Calculated properties

Q: What does RPBE//rev-vdW-DF2 give for surface-bound NO on the (211) facet of iridium (1.09 nm² cell)?
A: The coverage-averaged adsorption energy at 12.8/nm², per adsorbate, negative when stable is -1.29 eV, the coverage-averaged adsorption energy at 13.7/nm², per adsorbate, negative when stable is -1.14 eV, the coverage-averaged adsorption energy at 14.6/nm², per adsorbate, negative when stable is -1.00 eV and the coverage-averaged adsorption energy at 16.4/nm², per adsorbate, negative when stable is -0.75 eV.

Q: What does rev-vdW-DF2 give for surface-bound AlCl on the (321) facet of molybdenum (1.11 nm² cell) (remark: not checked against measurements)?
A: The coverage-averaged adsorption energy at 0.9/nm², per adsorbate, negative when stable is -3.62 eV, the coverage-averaged adsorption energy at 1.8/nm², per adsorbate, negative when stable is -3.63 eV, the coverage-averaged adsorption energy at 2.7/nm², per adsorbate, negative when stable is -3.63 eV, the coverage-averaged adsorption energy at 3.6/nm², per adsorbate, negative when stable is -3.59 eV and the coverage-averaged adsorption energy at 5.4/nm², per adsorbate, negative when stable is -3.29 eV.

Q: What does rev-vdW-DF2 give for N(CH₃)₃ on NiAl(110) with mixed Al/Ni termination (0.94 nm² cell) (remark: not checked against measurements)?
A: The coverage-averaged adsorption energy at 1.1/nm², per adsorbate, negative when stable is -1.01 eV and the coverage-averaged adsorption energy at 2.1/nm², per adsorbate, negative when stable is -0.89 eV.

Task: estimate the optB88-vdW//rev-vdW-DF2 result for an adlayer of PF3 on Rh(211) (1.07 nm² cell).
Answer: coverage-averaged adsorption energy at 6.6/nm², per adsorbate, negative when stable -1.38 eV

Q: What does rev-vdW-DF2 give for an adlayer of PhEt on Ru(0001) (1.02 nm² cell, PhEt: ethylbenzene) (remark: not checked against measurements)?
A: The coverage-averaged adsorption energy at 1.0/nm², per adsorbate, negative when stable is -2.62 eV, the coverage-averaged adsorption energy at 2.0/nm², per adsorbate, negative when stable is -2.17 eV and the coverage-averaged adsorption energy at 2.9/nm², per adsorbate, negative when stable is -1.51 eV.

Task: estimate the RPBE//rev-vdW-DF2 result for CH₃-covered Ni-terminated δ-Ni₂Si(100), indexed with b < a < c (1.05 nm² cell) (remark: not checked against measurements; the surface itself rearranges; at best metastable in rev-vdW-DF2; may be far too high, as forms that rebuild the surface were set aside).
Answer: coverage-averaged adsorption energy at 12.4/nm², per adsorbate, negative when stable -0.62 eV

Q: What does optB88-vdW//rev-vdW-DF2 give for an adlayer of iPr-dad on Al/Co-terminated CoAl(110) (1.6 nm² cell, iPr-dad: 1,4-diisopropyl-1,4-diazabutadiene) (remark: not checked against measurements)?
A: The coverage-averaged adsorption energy at 0.6/nm², per adsorbate, negative when stable is -3.07 eV, the coverage-averaged adsorption energy at 1.3/nm², per adsorbate, negative when stable is -3.15 eV and the coverage-averaged adsorption energy at 1.9/nm², per adsorbate, negative when stable is -2.78 eV.

Task: estimate the r²SCAN+rVV10//rev-vdW-DF2 result for an adlayer of PF3 on Si-terminated Mo5Si3(110) (1.01 nm² cell) (remark: not checked against measurements; at best metastable in rev-vdW-DF2).
Answer: coverage-averaged adsorption energy at 5.0/nm², per adsorbate, negative when stable -1.07 eV

Task: estimate the rev-vdW-DF2 result for an adlayer of tmeda on Co/Si-terminated CoSi(100) (1.56 nm² cell, tmeda: tetramethylethylenediamine) (remark: not checked against measurements).
Answer: coverage-averaged adsorption energy at 0.6/nm², per adsorbate, negative when stable -2.04 eV, coverage-averaged adsorption energy at 1.3/nm², per adsorbate, negative when stable -1.67 eV and coverage-averaged adsorption energy at 2.6/nm², per adsorbate, negative when stable -1.45 eV

Task: estimate the optB88-vdW//rev-vdW-DF2 result for NH₃ adsorbed on Al-terminated θ-CuAl₂(001) (1.46 nm² cell) (remark: not checked against measurements).
Answer: coverage-averaged adsorption energy at 0.7/nm², per adsorbate, negative when stable -0.91 eV, coverage-averaged adsorption energy at 2.7/nm², per adsorbate, negative when stable -0.85 eV, coverage-averaged adsorption energy at 4.1/nm², per adsorbate, negative when stable -0.75 eV and coverage-averaged adsorption energy at 5.5/nm², per adsorbate, negative when stable -0.69 eV

Q: What does RPBE//rev-vdW-DF2 give for an adsorbed CH₃ layer on Si-terminated h-MoSi₂(10-11) (1.07 nm² cell) (remark: not checked against measurements; the surface itself rearranges)?
A: The coverage-averaged adsorption energy at 8.4/nm², per adsorbate, negative when stable is -1.68 eV, the coverage-averaged adsorption energy at 9.4/nm², per adsorbate, negative when stable is -1.54 eV and the coverage-averaged adsorption energy at 11.2/nm², per adsorbate, negative when stable is -1.29 eV.

Q: What does rev-vdW-DF2 give for NH₃ adsorbed on Ru/Si-terminated CsCl-type RuSi(110) (0.97 nm² cell) (remark: not checked against measurements)?
A: The coverage-averaged adsorption energy at 1.0/nm², per adsorbate, negative when stable is -0.99 eV, the coverage-averaged adsorption energy at 2.1/nm², per adsorbate, negative when stable is -0.91 eV, the coverage-averaged adsorption energy at 3.1/nm², per adsorbate, negative when stable is -0.84 eV, the coverage-averaged adsorption energy at 4.1/nm², per adsorbate, negative when stable is -0.79 eV, the coverage-averaged adsorption energy at 5.1/nm², per adsorbate, negative when stable is -0.67 eV and the coverage-averaged adsorption energy at 6.2/nm², per adsorbate, negative when stable is -0.58 eV.

Task: estimate the r²SCAN+rVV10//rev-vdW-DF2 result for an adlayer of NH3 on Al/Ir-terminated IrAl(110) (1.02 nm² cell) (remark: not checked against measurements).
Answer: coverage-averaged adsorption energy at 1.0/nm², per adsorbate, negative when stable -1.01 eV, coverage-averaged adsorption energy at 2.0/nm², per adsorbate, negative when stable -0.97 eV, coverage-averaged adsorption energy at 2.9/nm², per adsorbate, negative when stable -0.89 eV, coverage-averaged adsorption energy at 3.9/nm², per adsorbate, negative when stable -0.81 eV, coverage-averaged adsorption energy at 4.9/nm², per adsorbate, negative when stable -0.72 eV and coverage-averaged adsorption energy at 5.9/nm², per adsorbate, negative when stable -0.62 eV

Task: estimate the optB88-vdW//rev-vdW-DF2 result for CO on NiSi(111) with mixed Ni/Si termination (1.16 nm² cell) (remark: not checked against measurements; a forced packing, past saturation).
Answer: coverage-averaged adsorption energy at 11.2/nm², per adsorbate, negative when stable -0.73 eV

Task: estimate the rev-vdW-DF2 result for CH₃ on CoSi₂(110) with mixed Co/Si termination (1.21 nm² cell) (remark: not checked against measurements).
Answer: coverage-averaged adsorption energy at 0.8/nm², per adsorbate, negative when stable -2.29 eV, coverage-averaged adsorption energy at 3.3/nm², per adsorbate, negative when stable -2.26 eV, coverage-averaged adsorption energy at 4.9/nm², per adsorbate, negative when stable -2.26 eV, coverage-averaged adsorption energy at 6.6/nm², per adsorbate, negative when stable -2.18 eV, coverage-averaged adsorption energy at 8.2/nm², per adsorbate, negative when stable -2.09 eV and coverage-averaged adsorption energy at 9.9/nm², per adsorbate, negative when stable -1.97 eV

Task: estimate the r²SCAN+rVV10//rev-vdW-DF2 result for surface-bound NO on the (111) facet of platinum (1.29 nm² cell).
Answer: coverage-averaged adsorption energy at 0.8/nm², per adsorbate, negative when stable -2.18 eV, coverage-averaged adsorption energy at 2.3/nm², per adsorbate, negative when stable -2.10 eV, coverage-averaged adsorption energy at 4.7/nm², per adsorbate, negative when stable -1.94 eV, coverage-averaged adsorption energy at 7.0/nm², per adsorbate, negative when stable -1.81 eV, coverage-averaged adsorption energy at 9.3/nm², per adsorbate, negative when stable -1.70 eV and coverage-averaged adsorption energy at 11.7/nm², per adsorbate, negative when stable -1.51 eV

Task: estimate the optB88-vdW//rev-vdW-DF2 result for an adlayer of NH₃ on the Si termination of C54-structured TiSi₂(111) (1.36 nm² cell) (remark: not checked against measurements; the surface itself rearranges; at best metastable in rev-vdW-DF2; a forced packing, past saturation).
Answer: coverage-averaged adsorption energy at 5.1/nm², per adsorbate, negative when stable -0.25 eV

Q: What does r²SCAN+rVV10//rev-vdW-DF2 give for an adlayer of dmbd on Al-terminated RuAl(100) (1.61 nm² cell, dmbd: 2,3-dimethylbutadiene) (remark: not checked against measurements; a forced packing, past saturation; lies above a mixture of thinner and denser layers in rev-vdW-DF2)?
A: The coverage-averaged adsorption energy at 3.1/nm², per adsorbate, negative when stable is -1.17 eV.

Task: estimate the r²SCAN+rVV10//rev-vdW-DF2 result for CH₃ on γ-phase TiAl(110) with Al termination (1.37 nm² cell) (remark: not checked against measurements; the surface itself rearranges; the slab's lower magnetic state isn't used).
Answer: coverage-averaged adsorption energy at 2.9/nm², per adsorbate, negative when stable -1.86 eV, coverage-averaged adsorption energy at 5.8/nm², per adsorbate, negative when stable -1.85 eV, coverage-averaged adsorption energy at 7.3/nm², per adsorbate, negative when stable -1.81 eV and coverage-averaged adsorption energy at 10.2/nm², per adsorbate, negative when stable -1.77 eV

Q: What does optB88-vdW//rev-vdW-DF2 give for an adlayer of iPr-dad on Ni(111) (1.32 nm² cell, iPr-dad: 1,4-diisopropyl-1,4-diazabutadiene) (remark: not checked against measurements)?
A: The coverage-averaged adsorption energy at 0.8/nm², per adsorbate, negative when stable is -2.66 eV, the coverage-averaged adsorption energy at 1.5/nm², per adsorbate, negative when stable is -2.50 eV and the coverage-averaged adsorption energy at 2.3/nm², per adsorbate, negative when stable is -1.88 eV.